Calculated properties

We ran r²SCAN on the 119Sn Mössbauer effect in orthorhombic La2Co2SnC [Immm] and found that its tin isomer shift referenced to SnO2 or CaSnO3 is 1.58 mm/s, its quadrupolar splitting for Sn is 0.95 mm/s, its Sn-site Vzz is -11.5 ×10²¹ V/m² and its electric field gradient asymmetry η at the tin nucleus is 0.08.
When Mg3Au13 [P4mm] is calculated with r²SCAN, the unscreened plasma energy of the conduction electrons is 6.27 eV, the minimum unscreened ħω_p over polarizations is 5.27 eV, the plasmonic quality factor −ε1/ε2 at 633 nm is 2.6, the αs (opaque sample) is 21 %, the visible transmittance T_vis at a film thickness of 10 nm is 46 % and the spectral width of the hyperbolic regime is 0.00 eV.
When Ca2LaFe2GaO8 [Pm] is calculated with r2SCAN+U shifted to the HSE06 gap, the refractive index n for 589 nm light polarised nearly normal to the b–c plane is 2.07, the n at 589 nm along the indicatrix axis 7° from the crystallographic c axis is 2.08 and the n (E ∥ b, λ = 589 nm) is 2.12.
We ran r²SCAN on hexagonal NbRhGa [P6_3/mmc] and found that its density of states at the Fermi level is 0.44 per eV per atom.
We ran r²SCAN on orthorhombic Y2CoC4 [Ibam] and found that its ⟨V_Bader⟩(Y) is 13.8 Å^3, its ⟨V_Bader⟩(Co) is 11.7 Å^3 and its ⟨V_Bader⟩(C) is 12.8 Å^3.
We ran r²SCAN on hexagonal CaRh6Sb4 [P-6m2] and found that its imaginary part of the dielectric constant due to interband transitions at 0.5 eV is 35, its imaginary part of the dielectric constant due to interband transitions at 0.75 eV is 27, its imaginary part of the dielectric constant due to interband transitions at 1 eV is 25, its imaginary part of the dielectric constant due to interband transitions at 1.25 eV is 25, its imaginary part of the dielectric constant due to interband transitions at 1.5 eV is 24 and its imaginary part of the dielectric constant due to interband transitions at 2 eV is 20.
When orthorhombic Bi2GeS4 [Pnma] is calculated with HSE, the calculated energy gap is 1.37 eV.
We ran r²SCAN on triclinic Pd6Pt2Au3 [P-1] and found that its formation enthalpy is -0.03 eV/atom.
When Rh3Ga2Al2 [R-3m] is calculated with r²SCAN, the reflectivity at 450 nm is 48 %, the reflectivity at 550 nm is 56 %, the reflectivity at 633 nm is 55 % and the reflectivity at 650 nm is 55 %.
We ran r2SCAN+rVV10 on K2ZrGeS5 [Cmc21] and found that its energy above the convex hull is 34 meV/atom, its crystal binding energy relative to isolated atoms is 4.34 eV/atom and its calculated density is 2.93 g/cm^3.
We ran r²SCAN on orthorhombic V11Ru [Immm] and found that its volume-normalized absorption cross section of a small nanosphere in water (400–700 nm) is 10 μm²/μm³ and its volume-normalized absorption cross section of a small nanosphere in water (700–1350 nm) is 5.0 μm²/μm³.
When monoclinic RbCr2F7 [P2/m] is calculated with r2SCAN+U, the effective mass of holes at 18° to the c-axis is 26 m_0.
We ran r²SCAN on hexagonal Ca3Rh [P6_3/m] and found that its ⟨V_Bader⟩(Ca) is 21.1 Å^3 and its ⟨V_Bader⟩(Rh) is 56.9 Å^3.
When monoclinic AgAsSe [P2_1] is calculated with r²SCAN, the density of states at the Fermi level is 0.017 per eV per atom.
When tetragonal Mn3Rh4Sb [I4/mmm] is calculated with r²SCAN, the ⟨V_Bader⟩(Mn) is 10.6 Å^3, the ⟨V_Bader⟩(Rh) is 17.4 Å^3 and the ⟨V_Bader⟩(Sb) is 16.1 Å^3.
We ran r²SCAN on hexagonal CuAl [P6/mmm] and found that its imaginary part of the dielectric constant due to interband transitions at 3 eV is 16 and its imaginary part of the dielectric constant due to interband transitions at 5 eV is 5.4.